Computed values

DFT (r2SCAN) gives La4AcNi2Pd2In (space group P2/m) a density of 7.93 g/cm³, an energy above competing phases of 42 meV/atom, a cohesive energy of 4.45 eV/atom and a states at Fermi level of 0.79 per eV per atom. DFT (r2SCAN) predicts that BaZrP2 (space group P4/nmm) has a density of 4.19 g/cm³, an energy above competing phases of 48 meV/atom, a cohesive energy of 4.97 eV/atom and a states at Fermi level of 0.05 per eV per atom. DFT (r2SCAN) gives LiZn2Ta2F15 (space group R-3c) a density of 4.78 g/cm³, an energy above competing phases of 32 meV/atom and a cohesive energy of 4.88 eV/atom. DFT (PBEsol) predicts that LiTi20TaC12O11 (space group P31m) has a density of 5.15 g/cm³, an energy above competing phases of 77 meV/atom and a states at Fermi level of 0.28 per eV per atom. DFT (r2SCAN) predicts that Mg3Ni20As6 (space group Fm-3m) has a density of 7.72 g/cm³, an energy above competing phases of 67 meV/atom, a cohesive energy of 4.15 eV/atom and a states at Fermi level of 0.26 per eV per atom. DFT (r2SCAN) gives MgRhO3 (space group R-3) a density of 5.57 g/cm³, a cohesive energy of 4.80 eV/atom and a states at Fermi level of 0.59 per eV per atom. r2SCAN+rVV10 gives RbAlTiO4 (space group Pna2_1) a density of 3.21 g/cm³, an energy above competing phases of 26 meV/atom and a cohesive energy of 6.06 eV/atom. r2SCAN+U predicts that Cu2Be3O5 (space group I-4m2) has a density of 4.67 g/cm³ and an energy above competing phases of 31 meV/atom. DFT (PBEsol) gives rhodium metal (space group Cm) a density of 12.38 g/cm³, an energy above competing phases of 98 meV/atom and a states at Fermi level of 1.31 per eV per atom. When Rh (ccp, Fm-3m) is measured, the density is 12.41 g/cm³ (293 K). DFT (r2SCAN) gives TlZnRhSe3 (space group R3m) a density of 7.33 g/cm³, an energy above competing phases of 19 meV/atom and a cohesive energy of 3.36 eV/atom. r2SCAN+U predicts that Nd2NiO4 (space group Immm) has a density of 7.07 g/cm³ and an energy above competing phases of 92 meV/atom. r2SCAN+rVV10 gives stannous oxide (space group P4/ncc) a density of 5.33 g/cm³, an energy above competing phases of 110 meV/atom and a cohesive energy of 4.51 eV/atom. Experimentally, SnO (P4/nmm) has a cohesive energy of 837.1 kJ/mol (atomisation enthalpy at 298 K). Experimentally, SnO (tetragonal, P4/nmm) has a density of 6.446 g/cm³. DFT (r2SCAN) predicts that GdIn7Se19S (space group P2_1) has a density of 4.85 g/cm³, an energy above competing phases of 75 meV/atom and a cohesive energy of 3.13 eV/atom. r2SCAN+rVV10 gives Zr5SnB8Bi (space group P3m1) a density of 7.12 g/cm³, an energy above competing phases of 74 meV/atom, a cohesive energy of 6.64 eV/atom and a states at Fermi level of 0.28 per eV per atom. DFT (r2SCAN) gives FeAlN (space group P4/nmm) a density of 5.35 g/cm³, an energy above competing phases of 437 meV/atom, a cohesive energy of 5.00 eV/atom and a states at Fermi level of 0.27 per eV per atom. r2SCAN+rVV10 predicts that Bi3V2Br4 (space group P-1) has a density of 6.07 g/cm³, an energy above competing phases of 55 meV/atom and a cohesive energy of 3.40 eV/atom. DFT (r2SCAN) gives MnRh2Ga2Al2 (space group P4mm) a density of 7.21 g/cm³, an energy above competing phases of 141 meV/atom, a cohesive energy of 4.46 eV/atom and a states at Fermi level of 0.30 per eV per atom. DFT (r2SCAN) predicts that Ti5W4Al2B4C5 (space group P6_3/mmc) has a density of 8.66 g/cm³, an energy above competing phases of 33 meV/atom, a cohesive energy of 6.94 eV/atom and a states at Fermi level of 0.36 per eV per atom. DFT (r2SCAN) gives Sn3VMo3SbO16 (space group Cmm2) a density of 6.39 g/cm³, an energy above competing phases of 81 meV/atom, a cohesive energy of 5.24 eV/atom and a states at Fermi level of 0.27 per eV per atom. r2SCAN+rVV10 predicts that Mg8Hg2AlMoTe12 (space group P1) has a density of 4.68 g/cm³, an energy above competing phases of 150 meV/atom and a cohesive energy of 2.97 eV/atom. DFT (r2SCAN) predicts that LaCuAsO (space group P4/nmm) has a density of 6.79 g/cm³, an energy above competing phases of -31 meV/atom, a cohesive energy of 5.32 eV/atom and a states at Fermi level of 0.37 per eV per atom. DFT (PBEsol) predicts that CaScS2 (space group R-3m) has a density of 3.22 g/cm³, an energy above competing phases of 40 meV/atom and a states at Fermi level of 0.40 per eV per atom. r2SCAN+rVV10 gives Cs2Cd2AsI3 (space group P-4m2) a density of 4.95 g/cm³, an energy above competing phases of 17 meV/atom and a cohesive energy of 2.53 eV/atom. DFT (r2SCAN) predicts that Y8AlSi2O16(AsO4) (space group P1) has a density of 4.82 g/cm³, an energy above competing phases of 35 meV/atom and a cohesive energy of 6.76 eV/atom. DFT (r2SCAN) predicts that Mg26O25 (space group P4/mmm) has a density of 3.53 g/cm³, an energy above competing phases of 22 meV/atom, a cohesive energy of 5.16 eV/atom and a states at Fermi level of 0.01 per eV per atom. r2SCAN+rVV10 gives ordered In0.5Ga0.5F3 (space group R-3) a density of 4.98 g/cm³, an energy above competing phases of -3 meV/atom and a cohesive energy of 4.27 eV/atom. DFT (r2SCAN) gives Ac6TaO12 (space group R-3) a density of 8.59 g/cm³, an energy above competing phases of 58 meV/atom, a cohesive energy of 6.79 eV/atom and a states at Fermi level of 0.58 per eV per atom. DFT (r2SCAN) predicts that K2Ag2PdTe3 (space group P-4m2) has a density of 5.68 g/cm³, an energy above competing phases of 130 meV/atom, a cohesive energy of 2.84 eV/atom and a states at Fermi level of 0.50 per eV per atom. DFT (r2SCAN) predicts that Mn3Ta7O20 (space group Cmmm) has a density of 8.24 g/cm³, an energy above competing phases of 22 meV/atom, a cohesive energy of 6.95 eV/atom and a states at Fermi level of 0.09 per eV per atom. DFT (r2SCAN) predicts that Pt2Ge (space group I4/mmm) has a density of 15.42 g/cm³, an energy above competing phases of -33 meV/atom, a cohesive energy of 5.51 eV/atom and a states at Fermi level of 0.25 per eV per atom. r2SCAN+rVV10 gives NaBa3Hf3O8F3 (space group P4/nmm) (no spin) a density of 7.35 g/cm³ and a cohesive energy of 6.68 eV/atom. DFT (r2SCAN) predicts that TmVO4 (space group I41/amd) has a density of 6.14 g/cm³ and an energy above competing phases of -149 meV/atom.